Relaxed structures from a DFT study of randomly placed Ni atoms on W sites in W (Im-3m); 3.0 per 100 lattice sites

They can include metastable forms, forms that only their symmetry keeps from distorting, and reference structures, such as a clean host or a free molecule. Many lattices were held, and may come from another functional. Learned potentials proposed many of the starting structures, and made any amorphous part.

A periodic cell (6 Ni and 194 W atoms), relaxed in PBEsol with the lattice free:
200
Lattice="-3.1335 -6.2702 -12.5414 3.1323 -12.5389 6.2704 -14.1108 -1.5693 4.7066" pbc="T T T"
W -4.715 -7.839 -10.972
W -6.283 -9.408 -9.407
W -3.131 -9.407 -9.41
W -6.276 -6.276 -9.405
W -3.131 -6.273 -9.409
W -1.567 -10.971 -7.853
W -14.097 -7.829 -7.852
W -10.983 -7.842 -7.884
W -1.566 -14.107 -7.839
W -7.842 -10.976 -7.797
W -4.708 -10.974 -7.831
W -7.848 -7.844 -7.838
W -4.702 -7.838 -7.842
W -4.705 -4.702 -7.837
W -6.28 -15.682 -6.264
W -3.144 -15.678 -6.269
W -12.541 -12.531 -6.279
W -9.4 -12.542 -6.266
W -6.277 -12.543 -6.264
W -3.137 -12.539 -6.272
W -15.669 -9.411 -6.279
W -12.536 -9.394 -6.317
W -9.408 -9.407 -6.273
W -6.274 -9.407 -6.268
W -3.135 -9.406 -6.27
W -9.409 -6.272 -6.269
W -6.274 -6.271 -6.269
W -3.134 -6.269 -6.268
W -12.534 -6.24 -6.271
W -7.844 -17.269 -4.711
W -4.718 -17.25 -4.698
W -1.571 -17.244 -4.703
W -14.11 -14.104 -4.704
W -10.972 -14.103 -4.705
W -7.842 -14.085 -4.701
W -4.712 -14.107 -4.7
W -1.558 -14.107 -4.703
W -14.093 -10.971 -4.708
W -10.931 -10.972 -4.708
Ni -7.85 -10.961 -4.72
W -4.749 -10.974 -4.688
W -1.58 -10.974 -4.705
W -7.844 -7.874 -4.703
W -14.105 -7.841 -4.708
W -10.974 -7.844 -4.72
W -4.71 -7.841 -4.701
W -1.569 -7.84 -4.703
W -7.844 -4.701 -4.702
W -4.706 -4.702 -4.701
W -1.563 -4.702 -4.702
W -12.536 -9.406 -3.15
W -9.402 -18.846 -3.137
W -6.284 -18.824 -3.127
W -12.534 -15.679 -3.131
W -9.405 -15.686 -3.09
W -6.28 -15.677 -3.125
W -3.143 -15.676 -3.135
W -0.001 -15.674 -3.136
W -12.539 -12.538 -3.141
W -9.396 -12.543 -3.134
W -6.277 -12.534 -3.137
W -3.143 -12.539 -3.135
W -0.001 -12.54 -3.137
W -15.673 -9.408 -3.135
W -9.4 -9.408 -3.135
W -6.272 -9.412 -3.134
W -3.137 -9.404 -3.133
W -15.676 -6.273 -3.133
W -12.536 -6.27 -3.124
W -9.405 -6.273 -3.132
W -6.273 -6.269 -3.129
W -3.136 -6.271 -3.132
W -6.278 -3.136 -3.129
W -3.139 -3.133 -3.131
W -14.112 -17.247 -1.565
W -10.973 -17.242 -1.56
W -7.851 -17.248 -1.571
W -4.709 -17.242 -1.562
W -14.111 -14.108 -1.566
W -10.978 -14.112 -1.565
W -7.847 -14.107 -1.565
W -4.71 -14.107 -1.558
W -1.569 -14.109 -1.571
W -14.106 -10.974 -1.566
W -10.968 -10.972 -1.57
W -7.838 -10.97 -1.603
W -1.575 -10.972 -1.563
W -14.106 -7.836 -1.564
W -10.976 -7.834 -1.568
W -7.847 -7.835 -1.567
W -4.707 -7.837 -1.56
W -1.564 -7.831 -1.568
W -14.108 -4.702 -1.564
W -10.975 -4.702 -1.566
W -7.848 -4.699 -1.563
W -4.695 -4.704 -1.562
W -1.525 -4.699 -1.569
W -1.551 -1.572 -1.566
W -4.712 -10.972 -1.527
W -12.539 -18.809 0.002
W -12.502 -15.676 0
Ni -9.39 -15.652 -0.017
W -6.317 -15.677 0.004
W -3.154 -15.673 0.004
W -0.005 -15.672 0.001
W -9.404 -12.581 0.002
W -12.537 -12.542 0.002
W -6.272 -12.541 0.004
W -3.141 -12.538 0.005
W 0.001 -12.54 0.001
W -12.536 -9.405 0
W -9.402 -9.421 0.003
W -6.27 -9.406 0.006
W -3.139 -9.406 0.003
W -0.002 -9.406 0.001
W -12.54 -6.27 0.043
W -9.405 -6.269 0.01
W -6.273 -6.267 0.005
W -3.139 -6.268 0.002
W 0.002 -6.267 -0.008
W -9.395 -3.126 0.044
W -6.284 -3.143 0.017
W -3.142 -3.136 0.004
W 0.008 -3.135 -0.007
W -10.97 -17.24 1.565
W -7.846 -17.244 1.564
W -10.974 -14.111 1.568
W -7.841 -14.107 1.571
W -4.711 -14.068 1.582
W -1.578 -14.104 1.569
W 1.566 -14.103 1.567
W -14.106 -10.975 1.57
W -10.958 -10.973 1.568
W -7.799 -10.969 1.559
Ni -4.711 -10.973 1.563
W -1.613 -10.973 1.57
W 1.555 -10.972 1.568
W -4.709 -7.876 1.574
W -14.107 -7.834 1.574
W -10.974 -7.836 1.569
W -7.84 -7.83 1.568
W -1.575 -7.843 1.569
W -14.104 -4.702 1.571
W -10.966 -4.693 1.555
W -7.847 -4.668 1.573
W -4.713 -4.711 1.586
W -1.571 -4.703 1.565
Ni -7.842 -1.56 1.583
W -4.75 -1.572 1.573
W -12.538 -15.673 3.133
W -9.403 -15.674 3.101
W -6.274 -15.673 3.147
W -12.543 -12.526 3.139
W -9.401 -12.54 3.135
W -6.266 -12.536 3.14
W -3.142 -12.539 3.144
W 0 -12.54 3.142
W -12.539 -9.363 3.137
W -9.407 -9.391 3.137
W -6.269 -9.407 3.142
W -3.141 -9.409 3.138
W -0.001 -9.405 3.135
Ni -12.529 -6.261 3.131
W -6.292 -6.266 3.136
W -3.147 -6.268 3.136
W -0.006 -6.269 3.132
W -9.446 -6.231 3.137
W -12.497 -3.177 3.134
W -6.315 -3.135 3.136
Ni -9.416 -3.155 3.157
W -10.971 -14.108 4.708
W -7.839 -14.113 4.714
W -4.712 -14.109 4.745
W -1.577 -14.112 4.714
W -10.974 -10.974 4.702
W -7.842 -10.97 4.697
W -4.712 -10.978 4.673
W -1.576 -10.975 4.704
W 1.567 -10.975 4.701
W -10.974 -7.83 4.699
W -7.844 -7.834 4.7
W -4.711 -7.84 4.706
W -1.57 -7.838 4.703
W -10.967 -4.698 4.701
W -7.83 -4.694 4.693
W -14.105 -1.573 4.706
W -12.543 -6.272 6.228
W -9.397 -15.674 6.267
W -3.15 -12.551 6.287
W -9.406 -12.54 6.272
W -6.28 -12.548 6.285
W -0.007 -12.547 6.274
W -12.542 -9.406 6.271
W -9.4 -9.405 6.275
W -6.272 -9.408 6.289
W -10.962 -14.109 7.843
W -7.803 -14.112 7.846
W -10.974 -10.973 7.84
W -7.834 -10.975 7.846
W -9.402 -12.56 9.402

A periodic cell (6 Ni and 194 W atoms), relaxed in PBEsol with the lattice free:
200
Lattice="0.0044 -6.2629 -12.5428 -12.5471 -6.2654 3.1413 -6.2757 12.5388 -6.2756" pbc="T T T"
W -6.271 6.274 -18.778
W -7.835 4.709 -17.243
W -15.684 0.006 -15.673
W -6.265 0.02 -15.677
W -3.137 0.005 -15.678
W -12.545 3.143 -15.679
W -9.401 3.138 -15.675
W -6.268 3.178 -15.678
Ni -6.267 6.284 -15.67
W -17.252 -1.558 -14.101
W -14.107 -1.565 -14.114
W -10.957 -1.563 -14.113
W -7.795 -1.561 -14.115
Ni -4.729 -1.552 -14.129
W -4.705 1.535 -14.112
W -17.252 1.571 -14.104
W -14.111 1.572 -14.108
W -10.969 1.568 -14.111
W -7.835 1.567 -14.099
W -10.979 4.706 -14.112
W -7.838 4.704 -14.113
W -4.709 4.698 -14.113
W -3.145 -3.117 -12.554
W -6.269 6.271 -12.583
W -9.405 -6.251 -12.541
W -3.129 -6.261 -12.536
W -15.685 -3.122 -12.539
W -12.542 -3.126 -12.539
W -9.404 -3.125 -12.52
W -6.274 -3.118 -12.542
W -15.723 0.005 -12.541
W -12.556 0.007 -12.541
W -9.408 0.001 -12.537
W -6.267 0.007 -12.543
W -3.14 0.006 -12.546
W -15.685 3.137 -12.544
W -12.545 3.137 -12.542
W -9.407 3.133 -12.527
W -6.27 3.14 -12.541
W -9.405 6.271 -12.545
W -6.274 9.401 -12.549
W -14.151 -7.825 -10.97
W -10.989 -7.827 -10.97
W -7.842 -7.83 -10.971
W -4.702 -7.827 -10.971
W -14.118 -4.696 -10.985
W -10.975 -4.685 -10.972
W -7.846 -4.687 -10.971
W -4.705 -4.686 -10.98
W -1.564 -4.7 -10.97
W -14.111 -1.562 -10.972
W -10.965 -1.566 -10.97
W -7.841 -1.553 -10.973
W -4.704 -1.56 -11.014
W -1.571 -1.563 -10.982
W -17.248 1.572 -10.97
W -14.107 1.569 -10.959
W -10.968 1.577 -10.969
W -4.713 1.57 -10.974
W -14.116 4.705 -10.976
W -10.976 4.707 -10.973
W -7.845 4.701 -10.969
W -4.705 4.703 -10.978
W -7.841 7.834 -10.974
W -7.843 1.576 -10.933
W -12.547 -9.395 -9.398
W -9.405 -9.384 -9.408
W -12.543 -6.255 -9.407
W -6.262 -6.256 -9.408
W -3.093 -6.262 -9.407
W -9.406 -6.217 -9.409
W -15.67 -3.128 -9.402
W -12.507 -3.125 -9.404
Ni -9.378 -3.131 -9.397
W -6.319 -3.12 -9.405
W -3.148 -3.13 -9.409
W -15.681 0.007 -9.405
W -12.538 0.002 -9.403
W -9.421 -0.024 -9.401
W -6.287 0.011 -9.398
W -3.143 0.006 -9.406
W -15.683 3.14 -9.403
W -12.54 3.131 -9.402
W -9.405 3.122 -9.364
W -6.282 3.142 -9.396
W -3.141 3.138 -9.409
W -12.547 6.272 -9.407
W -9.404 6.261 -9.4
W -6.271 6.267 -9.419
W -6.272 9.403 -9.408
W -4.711 -1.557 -7.855
Ni -7.849 1.574 -7.854
W -10.978 -7.827 -7.837
W -7.842 -7.829 -7.837
W -14.116 -4.69 -7.837
W -10.973 -4.686 -7.845
W -7.843 -4.686 -7.839
W -4.705 -4.695 -7.843
W -1.563 -4.699 -7.839
W -14.113 -1.553 -7.833
W -10.973 -1.555 -7.843
W -1.57 -1.56 -7.845
W -7.843 -1.517 -7.836
W -17.247 1.571 -7.832
W -14.103 1.571 -7.797
W -10.945 1.576 -7.834
W -4.748 1.573 -7.84
W -17.257 4.707 -7.84
W -14.115 4.699 -7.836
W -10.965 4.692 -7.847
W -7.848 4.663 -7.833
W -4.707 4.704 -7.824
W -10.974 7.836 -7.84
W -7.83 7.826 -7.839
W -12.549 -9.436 -6.266
W -12.553 -6.272 -6.269
W -9.411 -6.257 -6.274
W -6.27 -6.266 -6.269
W -12.542 -3.126 -6.275
W -9.408 -3.116 -6.313
W -6.278 -3.125 -6.275
W -3.139 -3.127 -6.274
W -15.683 0.008 -6.265
W -12.543 0.015 -6.264
W -9.406 0.042 -6.277
W -6.287 0.019 -6.265
W -3.144 0.007 -6.27
W -15.669 3.135 -6.268
W -12.498 3.139 -6.274
Ni -9.402 3.13 -6.268
W -6.317 3.128 -6.275
W -3.151 3.14 -6.274
W -9.408 6.229 -6.267
W -15.684 6.271 -6.268
W -12.543 6.265 -6.271
W -6.275 6.262 -6.275
W -9.409 9.392 -6.273
W -6.27 9.403 -6.267
W -10.978 -7.827 -4.701
W -14.127 -4.68 -4.702
W -10.98 -4.691 -4.706
W -7.841 -4.695 -4.704
W -4.701 -4.698 -4.702
W -10.982 -1.556 -4.707
W -7.848 -1.555 -4.71
W -4.706 -1.564 -4.706
W -1.568 -1.566 -4.706
W -14.113 -1.521 -4.705
W -17.214 1.569 -4.697
Ni -14.126 1.589 -4.713
W -11.005 1.56 -4.71
W -7.859 1.575 -4.745
W -4.715 1.578 -4.707
W -1.569 1.57 -4.707
W -17.246 4.698 -4.7
W -14.109 4.657 -4.705
W -10.971 4.691 -4.712
W -7.834 4.685 -4.712
W -4.712 4.704 -4.663
W -14.116 7.822 -4.702
W -10.974 7.832 -4.706
W -7.84 7.831 -4.706
W -4.702 7.831 -4.706
W -9.414 -3.125 -3.151
W -9.408 3.136 -3.162
W -12.55 -6.263 -3.132
W -9.409 -6.263 -3.131
W -12.553 -3.125 -3.136
W -6.275 -3.13 -3.137
W -3.137 -3.135 -3.131
W -15.676 0.007 -3.137
W -12.553 0.009 -3.141
W -9.405 0.014 -3.141
W -6.272 0.006 -3.139
W -3.137 0.004 -3.134
W -15.676 3.131 -3.137
W -12.537 3.128 -3.142
W -6.274 3.14 -3.138
W -3.145 3.143 -3.141
W -12.547 6.267 -3.133
W -9.407 6.261 -3.138
W -10.98 -4.696 -1.565
W -7.841 -4.698 -1.563
W -14.12 -1.557 -1.565
W -10.976 -1.56 -1.564
W -7.843 -1.557 -1.568
W -4.704 -1.556 -1.564
W -1.566 -1.568 -1.564
W -14.11 1.577 -1.602
W -10.978 1.571 -1.571
W -7.841 1.576 -1.581
W -4.711 1.606 -1.57
W -1.577 1.573 -1.565
W -12.548 -6.263 0.02
W -12.551 -3.127 0.004
W -9.409 -3.128 0.001
W -6.27 -3.134 0.003
W -12.549 0.003 -0.001
W -6.272 0.004 0
W -10.98 -4.701 1.576

A periodic cell (6 Ni and 194 W atoms), relaxed in PBEsol with the lattice free:
200
Lattice="0.0008 12.5399 6.27 -0.0017 6.2706 -12.5414 -15.6774 0.0001 -0.0022" pbc="T T T"
W -14.115 7.839 -10.975
W -10.974 7.836 -10.974
W -7.836 7.833 -10.974
W -4.703 7.836 -10.976
W -1.572 7.85 -10.972
W -3.137 6.224 -9.409
W -12.546 6.27 -9.41
W -9.406 6.26 -9.405
W -6.265 6.252 -9.411
W -0.009 6.265 -9.407
W -12.546 9.408 -9.408
W -9.406 9.404 -9.409
W -6.269 9.402 -9.408
W -3.138 9.393 -9.42
W -0.005 9.406 -9.408
W -6.274 12.542 -9.397
W -1.574 14.111 -7.879
W -14.115 4.697 -7.839
W -10.973 4.691 -7.84
W -7.836 4.685 -7.837
W -4.699 4.69 -7.846
W -1.577 4.693 -7.843
W -14.112 7.835 -7.837
W -10.973 7.834 -7.834
W -7.838 7.83 -7.836
W -4.706 7.831 -7.837
W -1.573 7.836 -7.836
W -14.111 10.974 -7.836
W -10.971 10.976 -7.833
W -7.837 10.972 -7.835
W -4.704 10.971 -7.834
W -1.574 10.98 -7.837
W -14.117 14.11 -7.841
W -10.973 14.115 -7.842
W -7.834 14.108 -7.835
W -4.7 14.108 -7.844
Ni -9.419 3.146 -6.259
W -3.142 3.137 -6.268
W -9.408 6.221 -6.273
W -12.539 6.265 -6.271
W -6.276 6.265 -6.273
W -3.138 6.26 -6.271
W 0.001 6.272 -6.27
W -12.541 9.405 -6.27
W -9.408 9.391 -6.274
W -6.272 9.405 -6.267
W -3.137 9.404 -6.273
W -0.003 9.407 -6.269
W -12.542 12.543 -6.272
W -9.404 12.541 -6.266
W -3.141 12.548 -6.266
W -0.004 12.541 -6.271
W -12.543 15.676 -6.274
W -9.407 15.676 -6.262
W -6.267 15.669 -6.266
W -0.003 15.674 -6.272
W -6.271 12.539 -6.233
W -3.135 15.677 -6.233
W -14.115 4.695 -4.707
W -10.977 4.688 -4.707
W -7.839 4.687 -4.713
W -4.703 4.691 -4.704
W -1.574 4.693 -4.702
W -14.112 7.834 -4.701
W -10.972 7.835 -4.703
W -7.836 7.83 -4.705
W -4.704 7.831 -4.701
W -1.574 7.834 -4.689
W -14.113 10.976 -4.698
W -10.972 10.975 -4.686
W -7.833 10.975 -4.697
W -4.707 10.976 -4.697
W -1.572 10.975 -4.698
W -14.11 14.108 -4.701
W -10.973 14.109 -4.699
W -7.835 14.104 -4.694
W -4.705 14.103 -4.701
W -1.571 14.107 -4.712
W -14.109 17.24 -4.705
W -10.972 17.241 -4.717
W -7.838 17.236 -4.705
W -4.703 17.234 -4.704
W -1.572 17.24 -4.706
W -9.396 3.135 -3.184
Ni -3.134 15.676 -3.158
W -12.551 3.137 -3.142
W -6.236 3.138 -3.145
Ni -3.126 3.148 -3.136
W -0.043 3.135 -3.138
W -3.137 6.232 -3.134
W -12.545 6.274 -3.132
W -9.405 6.268 -3.139
W -6.264 6.28 -3.134
W -0.008 6.267 -3.136
W -12.542 9.408 -3.13
W -9.4 9.409 -3.134
W -6.269 9.444 -3.133
W -3.142 9.411 -3.132
W -0.003 9.407 -3.13
W -12.534 12.538 -3.133
W -9.364 12.542 -3.131
W -0.017 12.543 -3.13
Ni -6.281 12.557 -3.121
W -3.175 12.579 -3.133
W -6.234 15.632 -3.134
W -12.548 15.672 -3.134
W -9.392 15.667 -3.095
W -0.045 15.671 -3.136
W -14.112 1.571 -1.572
W -10.973 1.564 -1.573
W -7.836 1.57 -1.574
W -4.701 1.57 -1.578
W -1.574 1.57 -1.572
W -14.111 4.699 -1.574
W -10.974 4.7 -1.57
W -7.839 4.7 -1.575
W -4.703 4.695 -1.578
W -1.573 4.703 -1.567
W -14.118 7.836 -1.566
W -10.972 7.841 -1.565
W -7.834 7.835 -1.572
W -4.698 7.839 -1.565
W -14.107 10.98 -1.565
W -7.838 10.978 -1.569
W -4.71 10.985 -1.579
W -1.575 10.972 -1.561
W -14.113 14.111 -1.571
W -10.967 14.104 -1.563
W -7.835 14.109 -1.566
W -4.703 14.114 -1.568
W -1.579 14.113 -1.571
W -1.572 7.838 -1.529
W -10.97 10.977 -1.523
W -12.543 3.136 -0.006
W -9.405 3.135 -0.019
W -6.266 3.135 -0.008
W -3.139 3.133 -0.041
W -0.006 3.136 -0.003
W -12.54 6.274 0.002
W -9.405 6.274 -0.001
W -6.271 6.276 0.004
W -3.131 6.273 0.003
W -0.001 6.28 0.008
W -12.538 9.413 0.007
W -9.408 9.417 0.005
W -6.268 9.413 -0.004
W -3.132 9.402 0.009
W -0.004 9.404 0.007
W -12.538 12.542 0.007
W -6.272 12.54 -0.046
W -3.142 12.548 -0.004
W -0.004 12.538 0
W -9.4 12.591 -0.005
W -12.503 15.672 -0.002
W -6.297 15.669 -0.005
W -0.001 15.673 0
Ni -10.942 10.979 1.531
W -14.115 4.71 1.564
W -10.974 4.716 1.568
W -7.835 4.703 1.565
W -4.699 4.706 1.567
W -1.568 4.743 1.569
W -14.145 7.845 1.565
W -7.83 7.844 1.565
W -4.663 7.842 1.566
Ni -1.572 7.835 1.573
W -10.98 7.88 1.564
W -1.565 10.935 1.566
W -14.081 10.973 1.564
W -7.876 10.977 1.561
W -4.711 10.977 1.559
W -14.113 14.103 1.56
W -10.978 14.071 1.567
W -7.835 14.107 1.552
W -4.695 14.116 1.569
W -1.574 14.096 1.566
W -12.538 6.276 3.132
W -9.405 6.273 3.135
W -3.135 6.275 3.133
W -0.003 6.279 3.132
W -12.537 9.418 3.124
W -9.406 9.414 3.129
W -6.271 9.409 3.132
W -3.135 9.416 3.144
W -0.004 9.406 3.131
W -12.537 12.534 3.127
W -9.408 12.544 3.126
W -6.264 12.541 3.118
W -0.007 12.543 3.131
W -3.133 12.581 3.131
W -14.106 10.976 4.697
W -10.969 10.975 4.662
W -7.839 10.973 4.695
W -4.704 10.973 4.698
W -1.57 10.97 4.697
W -15.674 12.538 6.264
W -12.54 12.539 6.265
W -9.407 12.537 6.265
W -6.275 12.536 6.262
W -3.134 12.538 6.265
